1. BaMg2AuZn in I4mm: PBEsol volume 24.7 Å^3/atom
2. tetragonal Cu6PtNi in P4/nmm, no. 129, 2 + 2 superlattice: EAM (force field) volume 11.7 Å^3/atom
3. ZrTaV4 in Pmma, 2 + 2 superlattice: PET-MAD-S 1.6 (machine-learned potential) volume 15.8 Å^3/atom
4. tetragonal Ti3ScP2 in I4mm, no. 107: HSE06 volume 15.4 Å^3/atom